zirconium tin hafnium oxide (ZrSnHf2O8) (Cmmm), (1+1) SL by PBE -> average distance from Zr to its 6 nearest neighbors 2.117 Å
hafnium zirconium tin oxide (HfZrSn2O8) (P-1), (1+1) SL by r2SCAN -> average distance from Zr to its 6 nearest neighbors 2.104 Å